First-principles data

According to r2SCAN-D4/SMD//B3LYP-D4, Si–N bond cleavage in Si(OH)3-NHSiH3 (silicon nitride cluster model) via acid hydrolysis with aqueous H3O⁺ (3 additional explicit H₂O, etchant at 1 mol L⁻¹, associative reaction path) (remark: this method missed its lab check; the change with temperature is unreliable; ωB97M-V's Si-N barriers are far below those from measured etch rates) has a log10 of the per-bond transition state theory rate in s⁻¹ at 80 °C in 1 M etchant of 5.6 and a log10 of the per-bond transition state theory rate in s⁻¹ at 160 °C in 1 M etchant of 5.0.
According to PBE0-D3(BJ)/SMD//B3LYP-D4, the aqueous cleavage of the Si-O bond of Si(CH=CH2)(OH)2-OSiH3 (a cluster model of a low-k film or a silane's monolayer) by HF (3 additional explicit H₂O, etchant at 1 mol L⁻¹, associative reaction path) (remark: this method missed its lab check; the change with temperature is unreliable) has a log10 of the per-bond transition state theory rate in s⁻¹ at 80 °C in 1 M etchant of 3.4.
According to LC-ωPBE-D3(BJ)/SMD//B3LYP-D4, aqueous-phase Y–O bond scission by HF + H3O⁺ in the Y2O3 model cluster YF2(H2O)-OY(OH)2(H2O) (microsolvated by 3 additional H2O, c(preassociated etchant) = 1 mol/L, entering ligand first adds to the metal center) (remark: this method missed its lab check; the change with temperature is unreliable; the metal has fewer neighbors than in many solids, so may react far more easily than its film; the metal may hold too few waters; ωB97M-V's barriers on metals are below measured ones; forms with a further bridge, which can be much lower, were left out) has a base-10 logarithm of the per-bond Eyring rate in s⁻¹ at 80 °C and a pre-associated etchant concentration of 1 mol L⁻¹ of 7.0.
At the LC-ωPBE-D3(BJ)/SMD//B3LYP-D4 level, the aqueous oxidation of the Si-Si bond of SiH-Si at a corner of a ten-atom cage cut from silicon and capped with H, as on a (111) face (a cluster model of silicon) by HO2⁻ (multistep oxidation in 1 M etchant with 3 extra explicit solvent waters) (remark: this method missed its lab check; the change with temperature is unreliable) shows a log10 of the per-bond transition state theory rate in s⁻¹ at 80 °C in 1 M etchant of 0.7.
At the ωB97M-V/C-PCM//B3LYP-D4 level, Si–O bond cleavage in the silicon oxynitride cluster model Si(NHSiH3)(OSiH3)(OH)-OSiH3 by F⁻ in aqueous solution (3 additional explicit H₂O, etchant at 1 mol L⁻¹, associative reaction path) (remark: this method missed its lab check; the change with temperature is unreliable) shows a log10 of the per-bond transition state theory rate in s⁻¹ at 80 °C in 1 M etchant of 1.8.
At the r2SCAN-D4/SMD//B3LYP-D4 level, the aqueous cleavage of the Al-F bond of AlF2(H2O)3-F by HF (3 further explicit waters, etchant at 1 mol/L, a path on which the metal first binds the new group) (remark: this method missed its lab check; the change with temperature is unreliable; ωB97M-V's barriers on metals are below measured ones) shows a log10 of the per-bond transition state theory rate in s⁻¹ at 80 °C in 1 M etchant of 8.0.
At the PBE0-D3(BJ)/SMD//B3LYP-D4 level, the aqueous cleavage of the Si-O bond of SiF2-O in the ring SiF2O(SiH2O)2 (a cluster model of strained SiO2) by HF (3 further explicit waters, etchant at 1 mol/L, associative path) (remark: this method missed its lab check; the change with temperature is unreliable) shows a log10 of the per-bond transition state theory rate in s⁻¹ at 80 °C in 1 M etchant of 4.7.
At the ωB97M-V/C-PCM//B3LYP-D4 level, H3PO4 attack in water that cleaves the Si–N bond at the SiH-NH corner of a Si4(NH)6 cage (a model of silicon nitride with the other corners H-capped) (adduct-free direct pathway, 1 M etchant, 3 added explicit waters) (remark: this method missed its lab check; the change with temperature is unreliable; ωB97M-V's Si-N barriers are far below those from measured etch rates) shows a log10 of the per-bond transition state theory rate in s⁻¹ at 80 °C in 1 M etchant of 8.1 and a log10 of the per-bond transition state theory rate in s⁻¹ at 160 °C in 1 M etchant of 6.9.
According to ωB97M-V/C-PCM//B3LYP-D4, the aqueous oxidation of the Si-Si bond of SiF3-Si(SiH3)3 (a cluster model of silicon) by HO2⁻ (3 further explicit waters, etchant at 1 mol/L, multistep oxidation) (remark: this method missed its lab check; the change with temperature is unreliable) has a log10 of the per-bond transition state theory rate in s⁻¹ at 80 °C in 1 M etchant of 7.4.
According to LC-ωPBE-D3(BJ)/SMD//B3LYP-D4, the aqueous cleavage of the B-O bond of B(OH)2-OSi(OH)3 (a cluster model of borosilicate glass) by acid hydrolysis with H3O⁺ (3 further explicit waters, etchant at 1 mol/L, associative path) (remark: this method missed its lab check; the change with temperature is unreliable; probably too high, as the hydronium must stay beside the bond) has a log10 of the per-bond transition state theory rate in s⁻¹ at 80 °C in 1 M etchant of -0.4 and a log10 of the per-bond transition state theory rate in s⁻¹ at 160 °C in 1 M etchant of 0.1.
According to LC-ωPBE-D3(BJ)/SMD//B3LYP-D4, the aqueous cleavage of the Si-O bond of Si(OH)2-O in the ring Si(OH)2O(Si(OH)2O)3 (a cluster model of SiO2) by acid hydrolysis with H3O⁺ (3 additional explicit H₂O, etchant at 1 mol L⁻¹, associative reaction path) (remark: this method missed its lab check; the change with temperature is unreliable; probably too high, as the hydronium must stay beside the bond) has a log10 of the per-bond transition state theory rate in s⁻¹ at 80 °C in 1 M etchant of -2.0 and a log10 of the per-bond transition state theory rate in s⁻¹ at 160 °C in 1 M etchant of -1.3.
According to r2SCAN-D4/SMD//B3LYP-D4, the aqueous cleavage of the Si-N bond of Si(NH2)3-NHSiF3 (a cluster model of silicon nitride) by water (3 further explicit waters, in pure water, associative path) (remark: this method missed its lab check; the change with temperature is unreliable; probably overstates the barrier, as another protonated group would leave first; ωB97M-V's Si-N barriers are far below those from measured etch rates) has a lg(k/s⁻¹) per bond from Eyring theory in pure H2O at 80 °C of -0.9 and a lg(k/s⁻¹) per bond from Eyring theory in pure H2O at 160 °C of 1.4.
At the PBE0-D3(BJ)/SMD//B3LYP-D4 level, the aqueous oxidation of the Ge-H bond of GeF3-H by H2O2 (3 further explicit waters, etchant at 1 mol/L, multistep oxidation) (remark: this method missed its lab check; the change with temperature is unreliable; ωB97M-V's barriers for Ge and SiGe are far above those from measured etch rates) shows a log10 of the per-bond transition state theory rate in s⁻¹ at 80 °C in 1 M etchant of -3.6.
At the r2SCAN-D4/SMD//B3LYP-D4 level, the cleavage of the Zr–O bond by aqueous H2PO4⁻ in the Zr(OH)3-OZr(OH)3 cluster model of ZrO2 (pathway with the entering group first bound to the metal, at 1 M etchant with 3 more explicit waters) (remark: this method missed its lab check; the change with temperature is unreliable; the metal has fewer neighbors than in many solids, so may react far more easily than its film; the metal may hold too few waters; ωB97M-V's barriers on metals are below measured ones; forms with a further bridge, which can be much lower, were left out) shows a log10 of the per-bond transition state theory rate in s⁻¹ at 80 °C in 1 M etchant of 6.3 and a log10 of the per-bond transition state theory rate in s⁻¹ at 160 °C in 1 M etchant of 7.4.
According to ωB97M-V/C-PCM//B3LYP-D4, Si-O bond breaking by liquid water in a cluster model of HSQ (SiH2(OH)-OSiH3) (associative pathway in pure water, 3 extra explicit H2O) (remark: this method missed its lab check; the change with temperature is unreliable) has a lg(k/s⁻¹) per bond from Eyring theory in pure H2O at 80 °C of -2.1 and a lg(k/s⁻¹) per bond from Eyring theory in pure H2O at 160 °C of -1.1.
According to ωB97M-V/C-PCM//B3LYP-D4, the aqueous cleavage of the Si-O bond of Si(OH)-O at a corner of the cube Si8O12, whose other corners bear H (a cluster model of SiO2) by HF2⁻ (3 additional explicit H₂O, etchant at 1 mol L⁻¹, associative reaction path) (remark: this method missed its lab check; the change with temperature is unreliable) has a log10 of the per-bond transition state theory rate in s⁻¹ at 80 °C in 1 M etchant of 3.1.